DFT results

single manganese adatom at the B-type step edge, with its triangular microfacet, on rhenium (0001)
functional: r2SCAN+rVV10
adsorption energy difference between the foot of the step and the terrace (step minus terrace, negative if the step is favored): -0.432 eV